| Crystal | Space group | System | Theory | Remark | Result |
|---|---|---|---|---|---|
| monoclinic hafnium oxide | - | scandium-on-hafnium substitution next to a magnesium-on-hafnium substitution, most stable geometry for each charge state | HSE06 hybrid DFT | not checked against measurements | ΔEf (q = -1, EF = E_VBM) at a hydrostatic volume change ΔV/V0 = -1.5% 8 meV; ΔEf (q = -1, EF = E_VBM) at a hydrostatic volume change ΔV/V0 = +1.5% 25 meV; formation enthalpy change of the defect in charge state -1 with -2% equibiaxial strain in the (001) plane, Fermi energy at the valence-band edge 20 meV; formation enthalpy change of the defect in charge state -1 with +2% equibiaxial strain in the (001) plane, Fermi energy at the valence-band edge -64 meV; ΔE^f (q = -1, EF = Ev, σ ∥ [100], ε = -1%) 64 meV; ΔE^f (q = -1, EF = Ev, σ ∥ [100], ε = +1%) -61 meV |
| alpha-Al2O3 | R-3c | interstitial Ir, in its lowest form at each charge | HSE06 hybrid DFT | not checked against measurements | ΔEf (q = +1, EF = E_VBM) at a hydrostatic volume change ΔV/V0 = -1.5% 492 meV; ΔEf (q = +1, EF = E_VBM) at a hydrostatic volume change ΔV/V0 = +1.5% -480 meV; formation enthalpy change of the defect in charge state +1 with -2% equibiaxial strain in the (001) plane, Fermi energy at the valence-band edge 902 meV; formation enthalpy change of the defect in charge state +1 with +2% equibiaxial strain in the (001) plane, Fermi energy at the valence-band edge -718 meV; formation energy at -1% strain under [100] uniaxial stress relative to the unstrained crystal, charge state +1, energetically most favourable orientation, Fermi level at the valence band maximum 133 meV; formation energy at +1% strain under [100] uniaxial stress relative to the unstrained crystal, charge state +1, energetically most favourable orientation, Fermi level at the valence band maximum -164 meV |